{"formula": "O vacancy with 2 N in place of 2 O beside it near the interface of orthorhombic HfO2(100) on amorphous SiO2", "case": "0.3 Å beyond interface 1, inside orthorhombic HfO₂", "xc": "hybrid DFT (HSE06)", "remark": "one site in one model; the defect moves or rebonds away from this site; this method missed its lab check", "isotropic N-14 hyperfine coupling constant of the atom with the largest spin density, charge state +1 [MHz]": 29.4}
{"formula": "the reaction Ru(acac)3* → Ru(CH3C(O)CHC(CH2)O)(acac)2* + H* on Ru(10-15) precovered with 5.9 NH per nm²", "case": "1.69 nm² cell, acac: acetylacetonate", "xc": "harmonic transition-state theory on rev-vdW-DF2", "remark": "this method missed its lab check on clean surfaces' barriers; the layer rearranges into a higher form than its reference, and a lower one may exist; the search may have missed a lower arrangement of the layer; may be too fast, as any rise to the separated fragments isn't counted", "log10 k_f(200 °C) in s⁻¹": 8.8, "log10 k_f(300 °C) in s⁻¹": 9.4, "log10 k_f(400 °C) in s⁻¹": 9.9, "common logarithm of the reaction probability per surface collision from the gas phase at 300 °C, layer blocking not included": 0.0}
{"formula": "HfO2", "sg": "Pca21", "case": "C on O's site, charge +3, at a 4-fold site of O, C1 symmetry", "xc": "DFT (r2SCAN)", "interatomic distance d_C–O from the defect C, averaged over 2 adjacent O atoms [Å]": 1.400, "net spin magnetic moment [Bohr magnetons]": 1}
{"formula": "α-cristobalite SiO2(101) with 4.9 single silanols per nm²", "case": "band of the O-H stretch of weakly hydrogen-bonded OH bonded to Si (the 3rd highest in wavenumber of 3 such; one mode per cell) at the reacting site after the step Hf-O-H* + ZrCl4 → Hf-O-ZrCl3* + HCl (earlier: HfCl4 binds at O-H and loses Cl as HCl, then H2O replaces the grafted group's Cl with OH, releasing HCl (three times)), 1.6 nm² cell", "xc": "rev-vdW-DF2", "remark": "not checked against measurements; the product may have lower forms", "IR intensity per cell with the field normal to the surface [km/mol]": 190}
{"formula": "Sn", "sg": "I41/amd", "case": "white-tin-type structure, in shear on (110) along [001], other stresses relaxed", "xc": "DFT (r2SCAN)", "remark": "this method missed its lab check; in r2SCAN an instability sets in before the peak", "theoretical strength in shear τ_th (first local maximum of the Cauchy stress) [GPa]": 2.33, "ratio of ideal shear strength to shear modulus": 0.086}
{"formula": "gallium antimonide", "case": "Y-on-Ga substitution, charge q = 0, off-site relaxation of Y, quasi-interstitial beside the vacant site", "xc": "DFT (r2SCAN)", "Y–Sb distance (7th nearest Sb among the neighbors of Y and of its original site) [Å]": 4.56, "Y–Sb stretching force constant for the 7th nearest Sb among the neighbors of Y and of its initial site [eV/Å²]": 0.1}
{"formula": "abstraction Si(CH₃)₄(g) + H(g) → Si(CH₂)(CH₃)₃(g) + H₂(g)", "xc": "PBE0-D3(BJ)//ωB97X-D3(BJ)", "remark": "the same calculation in ωB97M-V missed its lab check on activation energies", "Δ‡H at 298 K (doublet PES, referenced to separated reactants) [kJ mol⁻¹]": 24.4}
{"formula": "Ru2Al3", "sg": "I4/mmm", "case": "Sb migration by the vacancy mechanism, on Al's site, paired with a vacancy of Al, rich limits set by the pure elements or spontaneous vacancies, ignoring other compounds", "xc": "RPBE on r2SCAN geometries", "remark": "the same calculation in r2SCAN missed its lab check; an upper bound; diffusion in real samples may be far faster", "E_a for diffusion, equilibrium c_v, Ru-rich [eV]": 2.63, "E_a for diffusion, equilibrium c_v, Al-rich [eV]": 3.75}
{"formula": "amorphous indium gallium zinc oxide with an atomic ratio of In:Ga:Zn = 2:3:1", "case": "Ga atom (bonded to 4 O; 3.90 Å from the defect) at interstitial H (charge -1; as a hydroxyl; nearest metals In at 2.6 Å, Ga at 2.8 Å, In at 2.9 Å, Ga at 3.0 Å and In at 3.1 Å)", "xc": "DFT (r2SCAN)", "remark": "not checked against measurements; a learned potential made the glass; metals trap two of the electrons, and in HSE06 such forms are almost never as stable as charge +1; includes a lasting rearrangement of the glass; without the cell's charged background, about 0.2 eV higher per unit of positive charge; with the core hole its sign may differ", "Ga 1s binding energy shift without final-state effects, relative to the Ga average in the defect-free film [eV]": 0.12, "ΔE_B(Ga 1s, initial state) with respect to the same site in the defect-free cell [eV]": 0.09}
{"formula": "clean Cu₂O(111)", "case": "surface Cu atom (bonded to 2 O; 0.6 Å below the adsorbate-free surface's top heavy atom) beside reacted 1,3-dimethylimidazol-2-ylidene (turned into C5H8N2O (with O from the slab, with no bond to the surface)), surface coverage 0.81 nm⁻²", "xc": "HSE06 ΔSCF on r2SCAN+rVV10 geometries", "remark": "its lab check passed, but had no case like this; another termination may be more stable; the surface is metastable, as it has a lower form; includes a rearrangement of the slab; its calibration, in a metal, may not carry over; other products may be lower; less sure for a transition metal in a compound", "binding energy E_b of the copper 2p3/2 level with respect to the vacuum level of the surface without adsorbates (calibrated to one measured line) [eV]": 937.67}
{"formula": "defect complex of an oxygen vacancy and an added sulfur atom near the a-SiO₂/a-InGaZnO₄ heterointerface", "case": "at a depth of 6.4 Å in amorphous InGaZnO₄ from interface 1", "xc": "DFT (r2SCAN)", "remark": "one site in one model; a nearby site is lower; a lower state of another sort isn't counted; a lower structure may be missing; the passivant doesn't stay bonded at the defect; includes a wider rearrangement of the stack; an unsure charge correction; not checked against measurements", "binding energy of S relative to a free S atom (positive if bound), Fermi level at the VBM of amorphous InGaZnO₄ [eV]": 7.05, "S binding energy with E_F at midgap of a-InGaZnO₄ (free-atom reference, positive = bound) [eV]": 4.02}
{"formula": "amorphous indium gallium zinc oxide with an atomic ratio of In:Ga:Zn = 1:3:6", "case": "Ga atom (neighbours O at 1.80, 1.81, 1.85 and 1.86 Å; nearest metal Zn at 2.97 Å; 2.17 Å from the defect) at interstitial H (charge +1; as a hydroxyl; nearest metals Ga at 2.2 Å, Zn at 2.3 Å, Zn at 2.3 Å, Zn at 2.7 Å and Zn at 2.8 Å)", "xc": "DFT (r2SCAN)", "remark": "not checked against measurements; a learned potential made the glass; includes a lasting rearrangement of the glass; without the cell's charged background, about 0.2 eV higher per unit of positive charge; with the core hole its sign may differ", "Ga 1s binding energy shift without final-state effects, relative to the Ga average in the defect-free film [eV]": 0.00, "ΔE_B(Ga 1s, initial state) with respect to the same site in the defect-free cell [eV]": 0.60}